DFT results

compound, system, functional, remark, stable charge with the Fermi level at the VBM of amorphous InGaZnO4 [e], stable charge with the Fermi level at the CBM of amorphous InGaZnO4 [e]
N on O's site near the interface of amorphous Al2O3 on amorphous InGaZnO4, "2.6 Å into the amorphous Al2O3 from interface 2, at a site bonded to 2 Al", TASK, one site in one model; shallow levels aren't counted; includes a wider rearrangement of the stack; a more oxidized form may be more stable; a charge that is stable in HSE06 wasn't tried in r2SCAN; its depth differs with its charge, 5, -1
interstitial O near the interface of amorphous HfO2 on amorphous InGaZnO4, "3.2 Å into the amorphous HfO2 from interface 2, bonded to 1 Hf + 1 O at charge +2, bonded to 1 Ga + 2 In + 1 Zn at charge -2", TASK, one site in one model; shallow levels aren't counted; the defect moves or rebonds away from this site; its depth differs with its charge, 0.00, -2